First-principles data

underdense amorphous InGaZnO4 of density 5.24 g/cm³, Ga atom (neighbours O at 1.82, 1.84, 1.87 and 1.89 Å; nearest metal Ga at 3.14 Å; 4.43 Å from the defect) at an O vacancy (charge +1; the missing O was bonded to 1 In, 1 Ga and 1 Zn; nearest metals Ga at 1.6 Å, Zn at 2.4 Å, In at 3.3 Å, Zn at 3.3 Å and Zn at 3.4 Å)
functional: LAK on r²SCAN geometries
remark: a learned potential made the glass; this form is never the stable one in HSE06
net s spin on the atom (in its PAW sphere): 0.004 electrons
net p spin on the atom (in its PAW sphere): 0.004 electrons
net d spin on the atom (in its PAW sphere): 0.001 electrons